Simulation summary

MgMnIn4S8 [R3m] by MS0 (remark: not the ground state) => mean density of states in a window of roughly ±0.4 eV centred on E_F 0.069 states/eV per atom, spin polarisation near the Fermi level 96.17 %, largest single-site spin moment (m_max) 4.402 Bohr magnetons